First-principles data

Formula  Space group  System  Method  Remark  Result
trigonal HfZr2S6  P-3m1  -2.4% biaxial strain in the (10-10) plane  LDA  -  volume per atom 17.3 Å³/atom
rhombohedral MgSnN2  R3m  -  SevenNet-0 (machine-learned potential)  -  volume per atom 14.5 Å³/atom
GeSb2Te4  -  sheet  rev-vdW-DF2  doubtful  ionization energy 4.77 eV
tetragonal GeBi2S4  I-4m2  -  PET-OMat-S (machine-learned potential)  -  heat of formation -0.21 eV atom⁻¹
orthorhombic NiSBr  Pmmn  -  PBE+D2  -  calculated E_g 0.00 eV
tetragonal AgAu2N  P4/mmm  +0.5% biaxial strain in the (001) plane  PBEsol  doubtful  lattice parameter along the a axis 4.207 Å; distance from nitrogen to the closest atom in its first coordination shell 2.104 Å
SnPtSe4  P-3m1  +1.5% biaxial strain in the (0001) plane  rVV10  -  lattice parameter along the a axis 3.940 Å; length of lattice vector c 10.87 Å; mass per unit volume 7.156 g/cm³; average nearest-neighbor distance ⟨d_NN⟩ 2.695 Å; distance from tin to the closest atom in its first coordination shell 2.791 Å; longest Sn bond length in the first coordination shell 2.791 Å
Ni2GeSi  P21/m  on the lattice of Pt2GeSi  PBEsol  -  N(E) within ~0.2 eV of E_F 0.403 states/eV per atom
rhombohedral Sn4S7Se  R3m  -  PBE  -  heat of formation -0.36 eV atom⁻¹
hexagonal W5Mo2N7  P-6m2  -  r2SCAN+rVV10  -  N(E) within ~0.4 eV of E_F 0.505 states/eV per atom
tetragonal LiKBr2  P4/mmm  -  WC  -  calculated direct gap E_g,dir 3.240 eV
monoclinic NbMo3C2N2  Pm  -2.4% biaxial strain in the (010) plane  PET-MAD-S 1.6 (machine-learned potential)  -  strain energy E_s 25.35 meV/atom; avg. in-plane stress (+ = tension) -16.42 GPa